PBEsol gives MgZnO2 [Pmmn, #59] a lattice parameter a of 3.008 Å, a cell length b of 4.241 Å, a lattice parameter c of 5.987 Å, a theoretical density of 5.292 g/cm3, an average nearest-neighbor distance of 2.105 Å and a closest atom–atom distance of 2.099 Å.
r2SCAN gives Ge3Si [Cmcm, #63] a lattice parameter a of 7.945 Å, a cell length b of 11.21 Å and a lattice parameter c of 3.966 Å.
r2SCAN gives Si3CSn2 [Cm, #8] a lattice parameter a of 12.66 Å, a cell length b of 3.868 Å, a lattice parameter c of 5.510 Å, a theoretical density of 4.539 g/cm3, an average nearest-neighbor distance of 2.147 Å and an angle β between the conventional lattice vectors a and c of 115.2 degrees.
r2SCAN gives a Ga atom occupying a Ge lattice site in Hf3Ti2Ge3 [P6_3/mcm, #193] (1 in every 12 substituted) a lattice parameter a of 7.808 Å, a lattice parameter c of 5.339 Å, a mean dopant-site bond length (CN = 11) of 2.837 Å and a volumetric strain based on volume per atom of 0.183 %.
r2SCAN gives Pd substituting for Rh in SrRhAuGa2 [Cmme] (1 in 6) a lattice parameter a of 6.191 Å, a cell length b of 6.205 Å, a lattice parameter c of 10.51 Å, a mean dopant-site bond length (CN = 4) of 2.524 Å and a volumetric strain based on volume per atom of 0.256 %.
r2SCAN gives BaBiBS4 [P-1, #2] a lattice parameter a of 6.270 Å, a cell length b of 7.675 Å and a lattice parameter c of 8.202 Å.
r2SCAN gives a Ge atom occupying a P lattice site in ZnSnPSb [Cc, #9] (1 in every 8 substituted) a lattice parameter a of 8.496 Å, a cell length b of 8.431 Å, a lattice parameter c of 7.334 Å, a mean dopant-site bond length (CN = 4) of 2.540 Å and a volumetric strain based on volume per atom of 0.618 %.
r2SCAN gives a Sn atom occupying a B lattice site in tetragonal KBH4 (1 in every 8 substituted) a lattice parameter a of 4.803 Å, a lattice parameter c of 6.668 Å, a mean dopant-site bond length (CN = 4) of 1.757 Å and a volumetric strain based on volume per atom of 7.194 %.
r2SCAN predicts that Ni substituting for In in YInO3 [P63cm] (1 in 6) has a lattice parameter a of 6.238 Å, a lattice parameter c of 12.20 Å, a mean dopant-site bond length (CN = 5) of 1.975 Å and a volumetric strain based on volume per atom of -2.157 %.
r2SCAN predicts that YLuTa2O8 [C2, #5] has a lattice parameter a of 6.966 Å, a cell length b of 10.91 Å and a lattice parameter c of 5.052 Å.
r2SCAN gives an Al atom occupying a Pt lattice site in LaPt2PdSi2 [C2/m, #12] (1 in every 8 substituted) a lattice parameter a of 7.322 Å, a cell length b of 4.220 Å, a lattice parameter c of 7.058 Å, a mean dopant-site bond length (CN = 7) of 2.591 Å and a volumetric strain based on volume per atom of 0.447 %.
r2SCAN gives a F atom occupying an O lattice site (3-fold site) in SrCu2O3 [Cmmm, #65] (F doping level: 16.7%) a lattice parameter a of 4.080 Å, a lattice parameter c of 3.470 Å, a mean dopant-site bond length (CN = 3) of 2.109 Å and a volumetric strain based on volume per atom of 2.219 %.